KSnBr3 [Cmcm], (100) surface, 4.3 Å film by HISS (remark: doubtful: it includes the strain energy of another functional's geometry) → surface energy 0.09 J/m²